{"formula": "monoclinic ZrO2", "sg": "P21/c", "case": "Sn migration by the interstitial mechanism, path: the lowest for long-range travel along one line, charge +4", "xc": "DD-r2SCAN", "remark": "not checked against measurements", "migration energy [eV]": 2.41, "volume of migration, defined as +∂E_m/∂p [Å3]": 6.9, "dE_m/dε for in-plane biaxial strain, (001) plane (ε > 0 in tension) [meV/%]": -74, "dE_m/dε (uniaxial stress ∥ [100], tensile ε > 0) [meV/%]": -81}
{"formula": "Zr vacancy on Al-terminated P6/mmm Zr4Al3(0001)", "case": "unreconstructed surface, lowest-energy termination", "xc": "PBEsol", "remark": "the same calculation in r2SCAN missed its lab check on pure metals' adatoms; its lowest form is Al vacancy plus Al on Zr's site", "migration energy [eV]": 2.98, "activation energy for diffusion (formation + migration), stoichiometric crystal at 300 °C [eV]": 6.02, "saddle-point energy relative to the unreconstructed defect [eV]": 2.52}
{"formula": "AlRu", "sg": "Pm-3m, cubic", "case": "vacancy-assisted Pt migration, Al-site substitutional–vacancy pair, vacancy also on the Al site", "xc": "r2SCAN", "remark": "not checked against measurements; a lower, disordered structure isn't counted; a structure wasn't relaxed in its final electronic state; an upper bound; activation energies built on it missed their lab check", "activation energy for migration in three dimensions [eV]": 3.48, "peak energy of the highest impurity–vacancy exchange step, measured from the most strongly bound impurity–vacancy pair [eV]": 1.53}
{"formula": "diffusion of the Ru self-interstitial along the coincidence interface of RuAl(110) with Ti(0001)", "case": "coincidence lattice with 10:18 surface cells, θ = 5.3°, ε(Ti) = -2.2%, -4.2%", "xc": "RPBE", "remark": "the same calculation in r2SCAN missed its lab check; an idealized interface", "migration barrier along [001] [eV]": 1.30, "migration barrier along [1-10] [eV]": 1.30, "lowest-direction migration energy relative to bulk [eV]": 1.24, "migration barrier in the easiest direction minus the bulk's, plus the segregation energy [eV]": -2.81}
{"formula": "Al vacancy on Al-terminated θ-CuAl2(001)", "case": "unreconstructed surface, lowest-energy termination", "xc": "PBEsol", "remark": "the same calculation in r2SCAN missed its lab check on pure metals' adatoms", "migration energy [eV]": 0.66, "activation energy for diffusion (formation + migration), stoichiometric crystal at 300 °C [eV]": 1.39}
{"formula": "Nb", "sg": "Im-3m, cubic", "case": "vacancy-assisted Cu migration, Nb-site substitutional–vacancy pair, vacancy also on the Nb site", "xc": "RPBE on r2SCAN geometries", "remark": "not checked against measurements", "activation energy for migration in three dimensions [eV]": 0.94, "peak energy of the highest impurity–vacancy exchange step, measured from the most strongly bound impurity–vacancy pair [eV]": 0.94, "binding energy of the solute–vacancy pair (positive values mean binding) [eV]": 0.28}
{"formula": "WN", "sg": "Pm-3m", "case": "Au migration by the interstitial mechanism", "xc": "r2SCAN", "remark": "not checked against measurements", "activation energy for migration in three dimensions [eV]": 3.79, "E_sol of Au at the highest saddle point (μ_Au = E_bulk) [eV]": 9.15}
{"formula": "diffusion of the Ni vacancy along the Σ3 (112)[1-10] symmetric tilt grain boundary in CsCl-type NiAl", "xc": "PBEsol", "remark": "not checked against measurements; may depend on the cell's width", "migration barrier along [1-10] [eV]": 1.79, "migration barrier along [11-1] [eV]": 2.20, "lowest-direction migration energy relative to bulk [eV]": -0.85, "migration barrier in the easiest direction minus the bulk's, plus the segregation energy [eV]": -0.87}
{"formula": "Ta", "sg": "Im-3m", "case": "W migration by the vacancy mechanism, on Ta's site, paired with a vacancy of Ta", "xc": "PBEsol on r2SCAN geometries", "remark": "not checked against measurements", "activation energy for migration in three dimensions [eV]": 1.52, "peak energy of the highest impurity–vacancy exchange step, measured from the most strongly bound impurity–vacancy pair [eV]": 1.52, "binding energy of the solute–vacancy pair (positive values mean binding) [eV]": 0.10}
{"formula": "the Y adatom on Al-terminated D019 Al3Y(10-11)", "case": "ideal cut, lowest-energy termination", "xc": "RPBE", "remark": "the same calculation in r2SCAN missed its lab check on pure metals' adatoms; its lowest form is Y on Al's site plus Al adatom; this ideal face wouldn't be stable in equilibrium", "migration barrier along [010] [eV]": 0.68, "Q_∥ (E_f + E_m) for diffusion parallel to [010], stoichiometric crystal at 300 °C [eV]": 1.94, "migration barrier along [010] relative to the lowest metastable state on the path [eV]": 0.34}
{"formula": "Cu", "case": "V(Cu)-mediated Mo(Cu) diffusion, path: the lowest for long-range travel", "xc": "r2SCAN", "migration energy [eV]": 0.82}
{"formula": "diffusion of the Si self-interstitial in bulk fluorite CoSi2", "xc": "RPBE", "remark": "not checked against measurements; the defect's lowest form includes an antisite, and might come apart", "E_m [eV]": 2.61}
{"formula": "rock-salt ZrN", "case": "V(N)-mediated S(N) diffusion, path: the lowest for long-range travel", "xc": "r2SCAN", "remark": "not checked against measurements", "migration energy [eV]": 3.94}
{"formula": "β-Si3N4", "sg": "P63/m", "case": "P migration by the vacancy mechanism, path: the lowest for long-range travel along one line, on N's site, paired with a vacancy of N, charge +1", "xc": "PBEsol", "remark": "not checked against measurements", "migration energy [eV]": 4.47}
{"formula": "Si", "case": "V(Si)-mediated Ge(Si) diffusion, path: the lowest for long-range travel, charge 0", "xc": "DD-r2SCAN", "migration energy [eV]": 0.55}
{"formula": "W_ad on bcc-W(310)", "case": "unreconstructed surface", "xc": "RPBE", "remark": "the same calculation in r2SCAN missed its lab check", "migration barrier along [001] [eV]": 1.90, "total diffusion barrier along [001] (formation energy plus migration barrier) [eV]": 2.15, "diffusion barrier E_m perpendicular to [001] [eV]": 2.75, "diffusion activation energy E_A ⊥ [001] (formation plus migration) [eV]": 3.00}
{"formula": "Ti5Si3", "sg": "P63/mcm, hexagonal", "case": "Ta diffusing interstitially", "xc": "PBEsol on r2SCAN geometries", "remark": "not checked against measurements", "migration energy along [001] [eV]": 1.09, "upper bound on the migration barrier for three-dimensional diffusion [eV]": 3.45, "E_sol of Ta at the highest saddle point (μ_Ta = E_bulk) [eV]": 3.85, "E_int − E_min, with E_int for the true interstitial and E_min for the lowest-energy form, on a host site [eV]": 0.45, "activation energy for migration as a true interstitial, with no stop on a host atom's site [eV]": 0.64}
{"formula": "Al6Re", "sg": "Cmcm", "case": "interstitial Al", "xc": "RPBE", "remark": "the same calculation in r2SCAN missed its lab check on diffusion in compounds", "migration barrier along the a axis [eV]": 0.52, "diffusion activation energy Q along the a axis, defect formation plus migration, stoichiometric composition at 300 °C [eV]": 1.90, "migration barrier along b [eV]": 0.52, "activation energy for diffusion along b (formation + migration), stoichiometric crystal at 300 °C [eV]": 1.90, "migration energy E_m (∥ c) [eV]": 0.35, "activation energy for diffusion along c (formation + migration), stoichiometric crystal at 300 °C [eV]": 1.74}
{"formula": "the Cu vacancy on Al/Cu-terminated C2/m CuAl(001)", "case": "ideal cut, lowest-energy termination, cell with β = 125°", "xc": "RPBE", "remark": "the same calculation in r2SCAN missed its lab check on pure metals' adatoms", "migration barrier along [0-10] [eV]": 0.56, "Q_∥ (E_f + E_m) for diffusion parallel to [0-10], stoichiometric crystal at 300 °C [eV]": 0.78}
{"formula": "Ni2Si", "sg": "Pnma, orthorhombic", "case": "paired Ni and Si vacancies", "xc": "PBEsol", "remark": "the same calculation in r2SCAN missed its lab check on diffusion in compounds; a lower path may exist", "migration energy E_m (∥ c) [eV]": 1.05, "activation energy for diffusion along c (formation + migration), stoichiometric crystal at 300 °C [eV]": 3.02, "migration barrier along the c axis relative to the lowest metastable state on the path [eV]": 0.96}
{"formula": "Ru", "sg": "P63/mmc, hexagonal", "case": "Ru vacancy hopping, matrix self-diffusion", "xc": "PBEsol on r2SCAN geometries", "remark": "not checked against measurements", "activation energy for migration in three dimensions [eV]": 2.41}
{"formula": "GaP", "case": "V(Ga)-mediated Al(Ga) diffusion, path: the lowest for long-range travel, charge -3", "xc": "PBEsol", "remark": "not checked against measurements", "migration energy [eV]": 1.86}
{"formula": "TiC", "sg": "Fm-3m, cubic", "case": "Zn diffusing interstitially", "xc": "r2SCAN", "remark": "not checked against measurements", "activation energy for migration in three dimensions [eV]": 2.40, "E_sol of Zn at the highest saddle point (μ_Zn = E_bulk) [eV]": 8.46, "E_int − E_min, with E_int for the true interstitial and E_min for the lowest-energy form, on a host site [eV]": 0.63, "activation energy for migration as a true interstitial, with no stop on a host atom's site [eV]": 1.78}
{"formula": "GaAs", "case": "V(Ga)-mediated Al(Ga) diffusion, path: the lowest for long-range travel, charge -3", "xc": "r2SCAN", "migration energy [eV]": 2.02}